LDA gives PbNbO3 in Pm-3m an atomic volume of 13.1 Å3/atom.